Calculated properties

r²SCAN run on 4H-SiC (P63mc) at a substitutional Sn doping level of 3.8×10²⁰/cm³ (0.781% of C lattice sites), uncharged dopants in a regular array, each on a hexagonal site next to 4 silicon atoms, r2SCAN lattice as before doping, 3m symmetry at the dopant, SOC ignored (remark: not checked against measurements; another form is close in energy, and other methods may prefer it) finished: band velocity relative to the undoped band's (corrected for the array's band folding, conduction band, at the level that one electron per dopant would reach) = 0.98, spectral weight kept by the unfolded band (conduction band, at the level that one electron per dopant would reach) = 81 %, share of the band on Sn (conduction band, at the level that one electron per dopant would reach) = 2.4 %, share of the band on the replaced atom before doping (conduction band, at the level that one electron per dopant would reach) = 0.1 %
LAK on r2SCAN geometries run on P63mc ZnO containing 2.6×10²¹ cm⁻³ of Mg_Zn substitutional defects (6.25% of Zn sites), non-SOC calculation, ordered array of neutral impurities, host at its undoped r2SCAN lattice constants (remark: not checked against measurements) finished: band velocity relative to the undoped band's (corrected for the array's band folding, conduction band, at the level that one electron per dopant would reach) = 1, spectral weight kept by the unfolded band (conduction band, at the level that one electron per dopant would reach) = 99 %, share of the band on Mg (conduction band, at the level that one electron per dopant would reach) = 0.7 %, share of the band on the replaced atom before doping (conduction band, at the level that one electron per dopant would reach) = 2.7 %
r²SCAN run on 4H-SiC (P63mc) with Ge on 6.25% of the C sites (3.0×10²¹ cm⁻³), periodic array of neutral dopants, site beside 4 Si (hexagonal), at the undoped r2SCAN lattice, site symmetry 3m, no spin-orbit coupling (remark: not checked against measurements; another form is close in energy, and other methods may prefer it) finished: band velocity relative to the undoped band's (corrected for the array's band folding, conduction band, at the level that one electron per dopant would reach) = 0.97, spectral weight kept by the unfolded band (conduction band, at the level that one electron per dopant would reach) = 80 %, share of the band on Ge (conduction band, at the level that one electron per dopant would reach) = 5.2 %, share of the band on the replaced atom before doping (conduction band, at the level that one electron per dopant would reach) = 1.5 %
r²SCAN run on 3C-SiC (F-43m) with Ga on 3.12% of the Si sites (1.5×10²¹ cm⁻³), periodic array of neutral dopants, at the undoped r2SCAN lattice, no spin-orbit coupling (remark: not checked against measurements) finished: band velocity relative to the undoped band's (corrected for the array's band folding, at the Fermi surface) = 0.96, spectral weight kept by the unfolded band (at the Fermi surface) = 78 %, share of the band on Ga (at the Fermi surface) = 5.8 %, share of the band on the replaced atom before doping (at the Fermi surface) = 0.8 %
LAK on r2SCAN geometries run on cubic In2O3 (space group Ia-3) in which Zr replaces 3.12% of the In atoms (9.5×10²⁰ cm⁻³), periodically repeated neutral dopants, site with 6 O neighbors and point symmetry 2, r2SCAN lattice constants of the pristine host, no SOC (remark: not checked against measurements; another form is close in energy, and other methods may prefer it) finished: band velocity relative to the undoped band's (corrected for the array's band folding, at the Fermi surface) = 0.97, spectral weight kept by the unfolded band (at the Fermi surface) = 98 %, share of the band on Zr (at the Fermi surface) = 0.4 %, share of the band on the replaced atom before doping (at the Fermi surface) = 1.7 %
HSE06 on r2SCAN geometries run on boron-doped Si3Ge (P-4m2) containing 7.5×10²⁰ cm⁻³ of substitutional B_Ge (6.25% of that sublattice), atomically ordered alloy, neutral dopants on a regular lattice, r2SCAN cell of the dopant-free crystal, SOC off (remark: not checked against measurements) finished: band velocity relative to the undoped band's (corrected for the array's band folding, at the Fermi surface) = 1.01, spectral weight kept by the unfolded band (at the Fermi surface) = 98 %, share of the band on B (at the Fermi surface) = 1.8 %, share of the band on the replaced atom before doping (at the Fermi surface) = 2.1 %
r²SCAN run on 4H-SiC (P63mc) with Ge on 2.08% of the Si sites (1.0×10²¹ cm⁻³), periodic array of neutral dopants, site beside 4 C (hexagonal), at the undoped r2SCAN lattice, site symmetry 3m, no spin-orbit coupling (remark: not checked against measurements; another form is close in energy, and other methods may prefer it) finished: band velocity relative to the undoped band's (corrected for the array's band folding, conduction band, at the level that one electron per dopant would reach) = 1, spectral weight kept by the unfolded band (conduction band, at the level that one electron per dopant would reach) = 99 %, share of the band on Ge (conduction band, at the level that one electron per dopant would reach) = 1.1 %, share of the band on the replaced atom before doping (conduction band, at the level that one electron per dopant would reach) = 1.5 %
r²SCAN run on Sb-doped SiGe (F-43m, 2.2×10²⁰ cm⁻³, 0.926% of Ge sites substituted), atomically ordered alloy, neutral dopants on a regular lattice, r2SCAN cell of the dopant-free crystal, SOC off (remark: not checked against measurements) finished: band velocity relative to the undoped band's (corrected for the array's band folding, at the Fermi surface) = 0.97, spectral weight kept by the unfolded band (at the Fermi surface) = 98 %, share of the band on Sb (at the Fermi surface) = 2.7 %, share of the band on the replaced atom before doping (at the Fermi surface) = 0.5 %
LAK on r2SCAN geometries run on InGaZnO4 (R3m) with Sn on 25% of the In sites (3.1×10²¹ cm⁻³), crystal with Ga and Zn in separate layers, periodic array of neutral dopants, at the undoped r2SCAN lattice, no spin-orbit coupling (remark: not checked against measurements) finished: band velocity relative to the undoped band's (corrected for the array's band folding, at the Fermi surface) = 1, spectral weight kept by the unfolded band (at the Fermi surface) = 95 %, share of the band on Sn (at the Fermi surface) = 9.6 %, share of the band on the replaced atom before doping (at the Fermi surface) = 5.9 %
LAK on r2SCAN geometries run on SnO2 (P42/mnm) with Br on 3.12% of the O sites (1.7×10²¹ cm⁻³), periodic array of neutral dopants, at the undoped r2SCAN lattice, site symmetry m, no spin-orbit coupling (remark: not checked against measurements; another form is close in energy, and other methods may prefer it) finished: band velocity relative to the undoped band's (corrected for the array's band folding, at the Fermi surface) = 0.96, spectral weight kept by the unfolded band (at the Fermi surface) = 93 %, share of the band on Br (at the Fermi surface) = 2.1 %, share of the band on the replaced atom before doping (at the Fermi surface) = 1.4 %
r²SCAN run on SiGe (F-43m) with In on 3.12% of the Ge sites (7.3×10²⁰ cm⁻³), ordered alloy, periodic array of neutral dopants, at the undoped r2SCAN lattice, no spin-orbit coupling (remark: not checked against measurements) finished: band velocity relative to the undoped band's (corrected for the array's band folding, at the Fermi surface) = 0.98, spectral weight kept by the unfolded band (at the Fermi surface) = 81 %, share of the band on In (at the Fermi surface) = 7.3 %, share of the band on the replaced atom before doping (at the Fermi surface) = 1.9 %
HSE06 on r2SCAN geometries run on 4H-SiC (P63mc) with B on 2.08% of the Si sites (1.0×10²¹ cm⁻³), periodic array of neutral dopants, site beside 4 C (hexagonal), at the undoped r2SCAN lattice, site symmetry 3m, no spin-orbit coupling (remark: not checked against measurements; another form is close in energy, and other methods may prefer it) finished: band velocity relative to the undoped band's (corrected for the array's band folding, at the Fermi surface) = 1.05, spectral weight kept by the unfolded band (at the Fermi surface) = 92 %, share of the band on B (at the Fermi surface) = 1.5 %, share of the band on the replaced atom before doping (at the Fermi surface) = 0.5 %
TASK on r2SCAN geometries run on B-doped SiGe (F-43m, 8.7×10²⁰ cm⁻³, 3.7% of Ge sites substituted), atomically ordered alloy, neutral dopants on a regular lattice, r2SCAN cell of the dopant-free crystal, SOC off (remark: not checked against measurements) finished: band velocity relative to the undoped band's (corrected for the array's band folding, at the Fermi surface) = 0.99, spectral weight kept by the unfolded band (at the Fermi surface) = 99 %, share of the band on B (at the Fermi surface) = 1.7 %, share of the band on the replaced atom before doping (at the Fermi surface) = 2.2 %
LAK on r2SCAN geometries run on GaN (P63mc) with Si on 2.78% of the N sites (1.2×10²¹ cm⁻³), periodic array of neutral dopants, at the undoped r2SCAN lattice, no spin-orbit coupling (remark: not checked against measurements) finished: band velocity relative to the undoped band's (corrected for the array's band folding, valence band, at the level that one hole per dopant would reach) = 0.96, spectral weight kept by the unfolded band (valence band, at the level that one hole per dopant would reach) = 68 %, share of the band on Si (valence band, at the level that one hole per dopant would reach) = 0.3 %, share of the band on the replaced atom before doping (valence band, at the level that one hole per dopant would reach) = 2.1 %
r²SCAN run on Ge (Fd-3m) doped with 0.463 at.% substitutional Bi (2.0×10²⁰ cm⁻³), periodically repeated neutral dopants, lattice constants fixed at the undoped r2SCAN values, no SOC, L-point conduction band edge (remark: not checked against measurements) finished: band velocity relative to the undoped band's (corrected for the array's band folding, at the Fermi surface) = 0.98, spectral weight kept by the unfolded band (at the Fermi surface) = 94 %, share of the band on Bi (at the Fermi surface) = 2.0 %, share of the band on the replaced atom before doping (at the Fermi surface) = 0.5 %
r²SCAN run on β-Ga2O3 (space group C2/m) doped with 3.2×10²¹ cm⁻³ Zr (8.33% substitution on the Ga sublattice), neutral dopants periodically arranged on sites with 6-fold oxygen coordination, undoped lattice constants from r2SCAN, SOC omitted (remark: not checked against measurements; the mass is rough, as the band is strongly mixed) finished: band velocity relative to the undoped band's (corrected for the array's band folding, at the Fermi surface) = 0.79
TASK on r2SCAN geometries run on Ge (Fd-3m) doped with 1.85 at.% substitutional Bi (8.1×10²⁰ cm⁻³), periodically repeated neutral dopants, lattice constants fixed at the undoped r2SCAN values, no SOC, L-point conduction band edge (remark: not checked against measurements) finished: band velocity relative to the undoped band's (corrected for the array's band folding, at the Fermi surface) = 0.97, spectral weight kept by the unfolded band (at the Fermi surface) = 85 %, share of the band on Bi (at the Fermi surface) = 7.3 %, share of the band on the replaced atom before doping (at the Fermi surface) = 1.9 %
TASK on r2SCAN geometries run on rhombohedral (R3m) InGaZnO4 in which 6.25% of the In is replaced by Tl ([Tl] = 7.7×10²⁰ cm⁻³), crystalline, separate Ga and Zn layers, periodic dopants (q = 0), undoped r2SCAN cell, w/o SOC (remark: not checked against measurements) finished: band velocity relative to the undoped band's (corrected for the array's band folding, conduction band, at the level that one electron per dopant would reach) = 0.83, spectral weight kept by the unfolded band (conduction band, at the level that one electron per dopant would reach) = 70 %, share of the band on Tl (conduction band, at the level that one electron per dopant would reach) = 22 %, share of the band on the replaced atom before doping (conduction band, at the level that one electron per dopant would reach) = 1.7 %
LAK on r2SCAN geometries run on carbon-doped Si3Ge (P-4m2) containing 7.5×10²⁰ cm⁻³ of substitutional C_Si (2.08% of that sublattice), ordered alloy, periodic array of neutral dopants, site beside 4 Si, at the undoped r2SCAN lattice, site symmetry -42m, no spin-orbit coupling (remark: not checked against measurements; another form is close in energy, and other methods may prefer it) finished: band velocity relative to the undoped band's (corrected for the array's band folding, conduction band, at the level that one electron per dopant would reach) = 0.95, spectral weight kept by the unfolded band (conduction band, at the level that one electron per dopant would reach) = 91 %, share of the band on C (conduction band, at the level that one electron per dopant would reach) = 2.1 %, share of the band on the replaced atom before doping (conduction band, at the level that one electron per dopant would reach) = 1.6 %
r2SCAN on r2SCAN+rVV10 geometries run on 2H-WSe2 (P63/mmc) with Nb on 3.12% of the W sites (5.0×10²⁰ cm⁻³), bulk layered crystal, periodic array of neutral dopants, at the undoped r2SCAN+rVV10 lattice, no spin-orbit coupling (remark: not checked against measurements) finished: band velocity relative to the undoped band's (corrected for the array's band folding, at the Fermi surface) = 0.97, spectral weight kept by the unfolded band (at the Fermi surface) = 81 %, share of the band on Nb (at the Fermi surface) = 6.3 %, share of the band on the replaced atom before doping (at the Fermi surface) = 2.3 %
TASK on r2SCAN geometries run on substitutional Ge_(1−x)Te_x (Fd-3m, x = 3.12%, [Te] = 1.4×10²¹ cm⁻³), periodically repeated neutral dopants, lattice constants fixed at the undoped r2SCAN values, no SOC, L-point conduction band edge (remark: not checked against measurements; the band is ill-defined at some k-points; the mass is rough, as the band is strongly mixed) finished: band velocity relative to the undoped band's (corrected for the array's band folding, at the Fermi surface) = 0.95
HSE06 on r2SCAN geometries run on InGaZnO4 (R3m) with Y on 25% of the In sites (3.1×10²¹ cm⁻³), crystal with Ga and Zn in separate layers, periodic array of neutral dopants, at the undoped r2SCAN lattice, no spin-orbit coupling (remark: not checked against measurements) finished: band velocity relative to the undoped band's (corrected for the array's band folding, conduction band, at the level that one electron per dopant would reach) = 1, spectral weight kept by the unfolded band (conduction band, at the level that one electron per dopant would reach) = 93 %, share of the band on Y (conduction band, at the level that one electron per dopant would reach) = 1.7 %, share of the band on the replaced atom before doping (conduction band, at the level that one electron per dopant would reach) = 5.7 %
LAK on r2SCAN geometries run on rhombohedral (R3m) InGaZnO4 in which 6.25% of the In is replaced by Sn ([Sn] = 7.7×10²⁰ cm⁻³), crystalline, separate Ga and Zn layers, periodic dopants (q = 0), undoped r2SCAN cell, w/o SOC (remark: not checked against measurements) finished: band velocity relative to the undoped band's (corrected for the array's band folding, at the Fermi surface) = 0.99, spectral weight kept by the unfolded band (at the Fermi surface) = 98 %, share of the band on Sn (at the Fermi surface) = 2.8 %, share of the band on the replaced atom before doping (at the Fermi surface) = 1.8 %
LAK on r2SCAN geometries run on ZnO (P63mc) with Zr on 2.08% of the Zn sites (8.8×10²⁰ cm⁻³), periodic array of neutral dopants, at the undoped r2SCAN lattice, no spin-orbit coupling (remark: not checked against measurements) finished: band velocity relative to the undoped band's (corrected for the array's band folding, at the Fermi surface) = 0.98, spectral weight kept by the unfolded band (at the Fermi surface) = 97 %, share of the band on Zr (at the Fermi surface) = 0.9 %, share of the band on the replaced atom before doping (at the Fermi surface) = 0.9 %
HSE06 on r2SCAN geometries run on Ge (Fd-3m) doped with 1.85 at.% substitutional As (8.1×10²⁰ cm⁻³), periodically repeated neutral dopants, lattice constants fixed at the undoped r2SCAN values, no SOC, L-point conduction band edge (remark: not checked against measurements) finished: band velocity relative to the undoped band's (corrected for the array's band folding, at the Fermi surface) = 0.99, spectral weight kept by the unfolded band (at the Fermi surface) = 90 %, share of the band on As (at the Fermi surface) = 6.8 %, share of the band on the replaced atom before doping (at the Fermi surface) = 1.9 %
TASK on r2SCAN geometries run on In2O3 (space group Ia-3) with 6.25% of the In atoms replaced by Y (1.9×10²¹ cm⁻³), periodically repeated neutral dopants, site with 6 O neighbors and point symmetry 2, r2SCAN lattice constants of the pristine host, no SOC (remark: not checked against measurements; another form is close in energy, and other methods may prefer it) finished: band velocity relative to the undoped band's (corrected for the array's band folding, conduction band, at the level that one electron per dopant would reach) = 0.99, spectral weight kept by the unfolded band (conduction band, at the level that one electron per dopant would reach) = 94 %, share of the band on Y (conduction band, at the level that one electron per dopant would reach) = 1.1 %, share of the band on the replaced atom before doping (conduction band, at the level that one electron per dopant would reach) = 3.3 %
LAK on r2SCAN geometries run on heavily doped β-Ga2O3 (C2/m) in which Si occupies 1.67% of the Ga positions (N_Si = 6.3×10²⁰ cm⁻³), neutral dopants periodically arranged on sites with 4-fold oxygen coordination, undoped lattice constants from r2SCAN, SOC omitted (remark: not checked against measurements) finished: band velocity relative to the undoped band's (corrected for the array's band folding, at the Fermi surface) = 0.99, spectral weight kept by the unfolded band (at the Fermi surface) = 99 %, share of the band on Si (at the Fermi surface) = 0.3 %, share of the band on the replaced atom before doping (at the Fermi surface) = 0.8 %
HSE06 on r2SCAN geometries run on Pb-doped SiGe (F-43m, 7.3×10²⁰ cm⁻³, 3.12% of Ge sites substituted), atomically ordered alloy, neutral dopants on a regular lattice, r2SCAN cell of the dopant-free crystal, SOC off (remark: not checked against measurements) finished: band velocity relative to the undoped band's (corrected for the array's band folding, conduction band, at the level that one electron per dopant would reach) = 1, spectral weight kept by the unfolded band (conduction band, at the level that one electron per dopant would reach) = 96 %, share of the band on Pb (conduction band, at the level that one electron per dopant would reach) = 2.2 %, share of the band on the replaced atom before doping (conduction band, at the level that one electron per dopant would reach) = 1.7 %
HSE06 on r2SCAN geometries run on C-doped InAs (F-43m, 5.6×10²⁰ cm⁻³, 3.12% of As sites substituted), ordered neutral dopants, r2SCAN+rVV10 lattice parameters of the pristine host, spin-orbit coupling neglected (remark: not checked against measurements) finished: band velocity relative to the undoped band's (corrected for the array's band folding, at the Fermi surface) = 0.98, spectral weight kept by the unfolded band (at the Fermi surface) = 97 %, share of the band on C (at the Fermi surface) = 1.6 %, share of the band on the replaced atom before doping (at the Fermi surface) = 2.3 %
TASK on r2SCAN geometries run on Si (Fd-3m) doped with 1.56 at.% substitutional Pb (7.7×10²⁰ cm⁻³), non-SOC calculation, ordered array of neutral impurities, host at its undoped r2SCAN lattice constants (remark: not checked against measurements) finished: band velocity relative to the undoped band's (corrected for the array's band folding, conduction band, at the level that one electron per dopant would reach) = 1, spectral weight kept by the unfolded band (conduction band, at the level that one electron per dopant would reach) = 91 %, share of the band on Pb (conduction band, at the level that one electron per dopant would reach) = 3.0 %, share of the band on the replaced atom before doping (conduction band, at the level that one electron per dopant would reach) = 1.6 %
TASK on r2SCAN geometries run on substitutional Ge_(1−x)Sn_x (Fd-3m, x = 3.12%, [Sn] = 1.4×10²¹ cm⁻³), periodically repeated neutral dopants, lattice constants fixed at the undoped r2SCAN values, no SOC, L-point conduction band edge (remark: not checked against measurements) finished: band velocity relative to the undoped band's (corrected for the array's band folding, conduction band, at the level that one electron per dopant would reach) = 1, spectral weight kept by the unfolded band (conduction band, at the level that one electron per dopant would reach) = 97 %, share of the band on Sn (conduction band, at the level that one electron per dopant would reach) = 2.6 %, share of the band on the replaced atom before doping (conduction band, at the level that one electron per dopant would reach) = 3.1 %
LAK on r2SCAN geometries run on tin-doped Si3Ge (P-4m2) containing 1.9×10²⁰ cm⁻³ of substitutional Sn_Ge (1.56% of that sublattice), atomically ordered alloy, neutral dopants on a regular lattice, r2SCAN cell of the dopant-free crystal, SOC off (remark: not checked against measurements) finished: band velocity relative to the undoped band's (corrected for the array's band folding, conduction band, at the level that one electron per dopant would reach) = 1, spectral weight kept by the unfolded band (conduction band, at the level that one electron per dopant would reach) = 100 %, share of the band on Sn (conduction band, at the level that one electron per dopant would reach) = 0.7 %, share of the band on the replaced atom before doping (conduction band, at the level that one electron per dopant would reach) = 0.6 %